DFT-r2SCAN predicts that HoMn2Si2 (space group I4/mmm) has an unscreened plasma energy of the conduction electrons of 3.35 eV, a lowest principal unscreened plasma frequency of 3.21 eV, a lowest-energy plasmon of 17.33 eV, a solar absorptance α<sub>s</sub> (opaque) of 48 %, a daylight transmittance of a 10 nm film of 28 % and a hyperbolic window width of 0.00 eV.

r2SCAN with spin–orbit coupling gives Zr<sub>2</sub>(PO<sub>4</sub>)<sub>2</sub>(SeO<sub>4</sub>) (space group Cc, #9) a spin-orbit-induced spin splitting in the valence band of 0.00 meV and a CB spin splitting of 0.00 meV.

r2SCAN+rVV10 predicts that Sr<sub>6</sub>Se<sub>5</sub> (space group C2/m, #12) has a Bader partial charge averaged over Sr sites of 1.43 e and a Bader partial charge averaged over Se sites of -1.54 e.

DFT-r2SCAN gives KAsP2O8 (space group R-3) an EFG tensor eigenvalue V<sub>zz</sub> for K of 2.57 ×10²¹ V/m², a K quadrupolar asymmetry parameter η<sub>Q</sub> of 0.00, a modulus of the potassium nuclear quadrupole coupling e²Qq/h of 3.74 MHz, a maximum potassium nuclear quadrupole resonance (NQR) frequency of 1.87 MHz, an EFG tensor eigenvalue V<sub>zz</sub> for As of 0.29 ×10²¹ V/m² and an As quadrupolar asymmetry parameter η<sub>Q</sub> of 0.00.